PBEsol gives tetragonal Ba(OH)Cl·2H₂O (#129) a computed band gap of 5.05 eV. HSE06 gives TlRh2SbO6 (C2/m) a computed band gap of 3.24 eV. r2SCAN+U gives rhombohedral SrLaMnFeO₆ (#146) a computed band gap of 1.64 eV. HSE06 predicts that Tl5Te2Br (I4/mcm) has a computed band gap of 0.32 eV. HSE06 predicts that hexagonal KNbSe₂ (#194) has a computed band gap of 1.23 eV. HSE06 predicts that hexagonal BaHgO₂ (#182) has a computed band gap of 3.80 eV. r2SCAN predicts that hexagonal PbNbSe₂ (#187) has a computed band gap of 0.00 eV. r2SCAN+rVV10 gives orthorhombic MgBr₂ (magnesium bromide) (#72) (no spin) a computed band gap of 4.80 eV. In the lab, MgBr2 (P-3m1) shows a band gap of 8.2 eV.